Simulation summary

Calculations on the Te2Se (012) surface [P2_1/c, no. 14] with r2SCAN yield an E_surf of 0.08 J m-2. Calculations on AlSI [P2_13, no. 198] with r2SCAN yield a theoretical VBM–CBM gap of 2.65 eV. With r2SCAN+U, we obtain for CuMg4O5 [I4/m] a magnetization M of 0.00 Bohr magnetons per atom. Calculations on NaAg3Bi2Ni4V6O24 [P-1] with r2SCAN+U yield a maximum local magnetic moment of 1.70 Bohr magnetons, a volume magnetization μ0M of 0.00 T and an energy change from FM to the most stable non-FM ordering of -5 meV per magnetic atom. With PBEsol, we obtain for Ba4Al2O7 [P6_3/mmc, no. 194] an enthalpy of formation of -2.71 eV per atom. With Boltzmann transport at a constant relaxation time (r2SCAN's bands fitted to HSE06's, with spin-orbit coupling), we obtain for Cu2ZnSnO4 [C2/m] (temperature: 600, bands: hse06, doping: 21) a doping-optimized n-type power factor at 600 K for a 10 fs scattering time of 7.8 μW/(cm K²), a doping-optimised n-type power factor along the most favourable axis at 600 K for a 10 fs scattering time of 7.9 μW/(cm K²), a peak σS² along the most favorable axis relative to σS² along the least favorable axis at equal n-type doping (600 K) of 1.0, a thermopower at 600 K for hole doping of 10²¹ cm⁻³ within the constant scattering time approximation of 229 uV/K, a hole conductivity effective mass at p = 10²¹ cm⁻³ and 600 K of 2.25 m_e and a hole complexity factor at 600 K and p = 10²¹ cm⁻³ of 4.5. With r2SCAN, we obtain for TlAlO3 [Pnma, no. 62] a K0 of 201 GPa. With r2SCAN, we obtain for Nb6SiSb [Pm-3, no. 200] an enthalpy of formation of -0.36 eV per atom.